When Ba2Au2Zn (space group No. 71) is calculated with DFT-LDA, the D(E) averaged from about 0.2 eV below to about 0.2 eV above EF is 0.497 states/eV per atom.
When MgSi (space group No. 62) is calculated with DFT (PBEsol), the λep is 0.519 and the electron mean free path at 300 K is 5.726 nm.
When ZrTi2CuIn2 (space group No. 139) is calculated with MACE-MPA-0 (machine-learned potential), the ΔEf is -0.2 eV per atom.
We ran r2SCAN meta-GGA on RbIrS2 (space group No. 164) and found that its theoretical density is 6.615 g cm⁻³, its ⟨dNN⟩ is 2.632 Å, its cell length a is 3.703 Å, its c lattice constant is 7.224 Å and its mean distance d_avg of the 14 nearest atoms from the Rb site is 3.508 Å.
We ran DFT (PBEsol) on Rb2AcLaSe4 (space group No. 10) (lattice fixed to that of K2AcLaSe4) and found that its calculated band gap is 2.2 eV.
We ran r2SCAN meta-GGA on CaTlSbBr2Cl4 (space group No. 5) (+1.5% uniaxial strain parallel to [001]) and found that its cell length a is 7.182 Å, its unit-cell edge length b is 12.22 Å, its c lattice constant is 7.054 Å, its theoretical density is 3.584 g cm⁻³, its ⟨dNN⟩ is 2.771 Å and its shortest Sb–neighbor distance in the first coordination shell is 2.663 Å.
When NaGaSe2 (space group No. 140) is calculated with r2SCAN meta-GGA, the theoretical density is 4.490 g cm⁻³, the ⟨dNN⟩ is 2.623 Å, the cell length a is 7.618 Å, the c lattice constant is 6.390 Å and the mean bond length at the Ga site for 4-fold coordination is 2.432 Å.
We ran r2SCAN meta-GGA on InAl2P2As (space group No. 119) (lattice fixed to that of InAl2P2Sb) and found that its calculated band gap is 1.7 eV.
We ran DFT (PBEsol) on LaAuS2 (space group No. 58) and found that its me* is 0.33 m_e.
When SiH3I (space group No. 31) (external pressure of 1.5 GPa) is calculated with DFT-LDA, the wavenumber of the lowest-lying optical phonon at the Brillouin zone centre (negative if imaginary) is 56.28 cm^-1.
We ran r2SCAN meta-GGA on AuPd4In (space group No. 156) and found that its basal-plane resistivity due to electron-phonon scattering at 300 K is 17.70 μΩ cm, its c-axis ρe-ph at 300 K is 26.31 μΩ cm, its λep is 0.343 and its electron mean free path at 300 K is 7.290 nm.
We ran MS-PBEl on Ti2RhPtSi2 (space group P-6m2) and found that its ΔEf is -0.9 eV per atom.
We ran DFT (PBEsol) on CoRh2Pt (space group No. 119) and found that its B0 is 268 GPa.
We ran DFT (PBEsol) on Rb3K2I5 (space group Immm) and found that its calculated band gap is 3.2 eV.
We ran DFT-LDA on Cs2TiBr5I (space group No. 107) and found that its ΔEf is -1.9 eV per atom.
When YSc4GaN6 (space group No. 164) is calculated with r²SCAN-L, the me* is 0.32 m_e.
When Ni2AuZn (space group C2/m) is calculated with DFT-LDA, the D(E) averaged from about 0.4 eV below to about 0.4 eV above EF is 1.141 states/eV per atom and the largest atomic spin magnetic moment is 0.000 μB.
We ran mBEEF on LaInCu2O4 (space group P-3m1) and found that its cell volume per atom is 16 Å^3/atom.
When AgCoPd2As2 (space group P-4m2) is calculated with r2SCAN meta-GGA, the total magnetic moment per atom is 0.3 Bohr magnetons per atom.
When SrCaNBr (space group P-3m1) (on the lattice of SrCaNI) is calculated with HSE06 hybrid DFT, the calculated smallest direct gap is 2.787 eV.
We ran LAK on Pb2MgN6C6O6 (space group R-3) (remark: doubtful: it includes the strain energy of another functional's geometry) and found that its ΔEf is -1.0 eV per atom.
We ran r2SCAN meta-GGA on Ti2Rh2AsP (space group No. 115) (remark: doubtful) and found that its average high-frequency dielectric constant is 16.57 and its polarization-averaged long-wavelength refractive index is 4.071.
We ran r2SCAN meta-GGA on Sb4Al3PAs6 (space group R3m) and found that its calculated band gap is 0.0 eV.
When TaSn3S4Se4 (space group No. 156) is calculated with rVV10, the D(E) averaged from about 0.4 eV below to about 0.4 eV above EF is 0.463 states/eV per atom.
We ran MEAM (force field) on hcp Ir ((11-20) plane strained biaxially by +3.6%) (remark: without LO-TO splitting) and found that its highest phonon wavenumber at q = 0 (without LO–TO splitting) is 232 cm^-1.
We ran GAM on TiAgZnCd (space group No. 99) (lattice fixed to that of TiAgZnIn) and found that its D(E) averaged from about 0.2 eV below to about 0.2 eV above EF is 0.837 states/eV per atom and its ⟨vF⟩ is 3.572 10⁵ m/s.
We ran OFR2 on Sr8IrRu3 (space group Pm-3m) and found that its ΔEf is 0.4 eV per atom.
When ScHf3N4 (space group No. 65) is calculated with DFT (PBEsol), the intrinsic resistivity at 300 K is 12 μΩ cm.
We ran HSE06 hybrid DFT on CuAl3Ga2O8 (space group No. 44) (remark: doubtful: it includes the strain energy of another functional's geometry) and found that its enthalpy of mixing ΔH_mix from the F-43m end members CuGa5O8 and CuAl5O8 is 27.77 meV per atom.
When Fr2K2OCl2 (space group No. 139) is calculated with optPBE-vdW, the Voigt–Reuss–Hill shear modulus is 4.56 GPa, the VRH Young's modulus is 12.46 GPa, the elastic stiffness coefficient c11 is 36.39 GPa, the elastic stiffness coefficient c12 is 10.23 GPa and the elastic stiffness coefficient c13 is 5.57 GPa.
When Fe2CoSn (space group No. 216) is calculated with DFT (PBEsol), the cell volume per atom is 13 Å^3/atom.
When MgHfIrIn (space group F-43m) is calculated with HSE06 hybrid DFT, the calculated band gap is 1.2 eV.